Task: estimate the rVV10 result for C4H5N3Se (#2) (on the lattice of C4H5N3S) (remark: doubtful).
Answer: directional harmonic mean hole mass ⟨1/mh*⟩⁻¹ 2.692 mₑ